{"formula": "thermal ALD of Ru on Ru(0001) from Ru(acac)2(CO)2, then (CH3)3CNH2", "case": "doses: 10 Pa for 2 s then 100 Pa for 10 s, with 5 s purges, acac: acetylacetonate", "xc": "a mean-field microkinetic model on RPBE//rev-vdW-DF2 (worse than guessing on published processes)", "remark": "this model missed its lab check; the model has no sink for the precursor's carbon, so any that stays limits growth; no growth of Ru, with solid C favoured; that may be false, as this functional puts deposition too far uphill", "net number of Ru atoms deposited per unit area per cycle at 300 °C [atoms/nm²]": 0.00, "net number of Ru atoms deposited per unit area per cycle at 400 °C [atoms/nm²]": 0.00}
{"formula": "β-Si3N4", "sg": "P63/m", "case": "Si on N's site next to a vacancy of N, charge -1, spin 1/2, on the N site with 3 Si at a mean 1.74 Å and the N site with 3 Si at a mean 1.74 Å, about C1 symmetry, nucleus: Si with 3 Si at 2.17 to 2.21 Å, part of the defect, 2.54 Å from the atom with the most spin", "xc": "hybrid DFT (HSE06)", "remark": "this charge is never the stable one; the isotropic part lacks core polarization", "isotropic ²⁹Si hyperfine parameter A_iso [MHz]": -157, "axial component b of the ²⁹Si hyperfine tensor (A∥ = a + 2b) [MHz]": 6.01}
{"formula": "gas-phase reaction Al(CH3CH(CH2)CH3)Br2 → Al(CH3)Br2 + CH3CHCH2", "xc": "transition-state theory on CCSD(T)//PBE0-D3(BJ) with Lindemann falloff", "remark": "the same calculation in ωB97M-V missed its lab check on main-group rates", "log10 of the rate constant in s⁻¹ at 300 °C in 100 Pa of N2": -1.4}
{"formula": "amorphous Ga2O3 (a-Ga2O3)", "case": "O atom (neighbours Ga at 1.88 Å (which has 4 O), Ga at 1.89 Å (4 O), Ga at 1.95 Å (5 O); 1.97 Å from the defect) at an O vacancy (charge +2; the missing O was bonded to 2 Ga; nearest metals Ga at 2.4 Å, Ga at 2.7 Å, Ga at 3.0 Å, Ga at 3.3 Å and Ga at 3.5 Å)", "xc": "r2SCAN ΔSCF", "remark": "not checked against measurements; a learned potential made the glass; without the cell's charged background, about 0.2 eV higher per unit of positive charge", "O 1s core-level shift (CLS) from the mean O binding energy in the pristine film [eV]": 0.71}
{"formula": "polar orthorhombic (Pca21) ZrO2 with Y on 6.25% of the cation sites and compensating vacancies on 1.56% of the O sites", "case": "(111) film at +2% biaxial strain, one quasi-random Zr30Y2O63 cell, uniform polarization reversal with oxygen crossing the cation planes, through Pbcm", "xc": "HSE06 on r2SCAN+rVV10 geometries", "remark": "not checked against measurements", "energy barrier for polarization reversal [meV per formula unit]": 176.9}
{"formula": "bare W(100)", "case": "one impact of a neutral 15 eV He atom, incident along the normal, on a line that passes 1.45 Å from W at the top and 1.70 Å from W at the top, slab at 0 K, depths below the host's highest atom, negative above it", "xc": "r2SCAN molecular dynamics", "remark": "one trajectory, not a mean", "total kinetic energy of the slab atoms after 89.4 fs [eV]": 1.07}
{"formula": "thermal ALD of TiAl on Al-terminated γ-TiAl(110) from TiF4, then Al(CH3CH(CH2)CH3)3", "case": "doses: 10 Pa for 2 s then 100 Pa for 10 s, with 5 s purges", "xc": "a mean-field microkinetic model on rev-vdW-DF2 (worse than guessing on published processes)", "remark": "this model missed its lab check; saturation is unsure, as dense layers rebuild the surface; growth, off the film's composition, with solid TiC favoured; the co-reactant alone keeps depositing its own metal; the outcome rests on a by-product's vapour pressure, which is very unsure", "net number of Al atoms deposited per unit area per cycle at 300 °C [atoms/nm²]": 13, "net number of Ti atoms deposited per unit area per cycle at 300 °C [atoms/nm²]": 4.2}
{"formula": "amorphous InGaZnO4 (a-InGaZnO4)", "case": "In atom (bonded to 5 O; 3.92 Å from the defect) at interstitial H (charge -1; as H on metal; nearest metals Zn at 1.6 Å, Zn at 1.7 Å, In at 3.2 Å, In at 3.2 Å and Ga at 3.3 Å)", "xc": "DFT (r2SCAN)", "remark": "such values missed their lab check, which had only other elements; a learned potential made the glass; usually not the lowest form at this charge", "¹¹⁵In quadrupole coupling C_Q (eQV_zz/h) [MHz]": -250, "η (EFG)": 0.20}